- N vacancy near the interface of Si3N4 deposited on the polar faces of GaN, GaN(000-1)/a-Si3N4, N face, interface 2, 4.0 Å into a-Si3N4, site coordinated by 3 Si: DFT-HSE06 (remark: one site in one model; one charge is only metastable; this method missed its lab check) transition level above valence band of GaN (+1/0) 3.68 eV, transition level below conduction band of GaN (+1/0) -0.47 eV, transition level above valence band of amorphous Si3N4 (+1/0) 3.29 eV, transition level below conduction band of amorphous Si3N4 (+1/0) 1.16 eV
- near-interfacial nitrogen vacancy in the Al2O3/GaN(0001) system, 1.5 Å into GaN from interface 1, Ga-polarity (0001) face of GaN touching Al2O3, 4 bonds to Ga: TASK (remark: one site in one model; the defect moves or rebonds away from this site; includes a wider rearrangement of the stack; the same calculation in HSE06 missed its lab check) transition level above valence band of GaN (+1/-1) 2.84 eV
- N vacancy near the interface of SiO2 deposited on the polar faces of GaN, 1.3 Å into GaN from interface 1, Ga-polarity (0001) face of GaN touching SiO2, 4 bonds to Ga: DFT-r2SCAN (remark: one site in one model; the defect moves or rebonds away from this site; includes a wider rearrangement of the stack; the same calculation in HSE06 missed its lab check) transition level above valence band of GaN (+1/0) 2.11 eV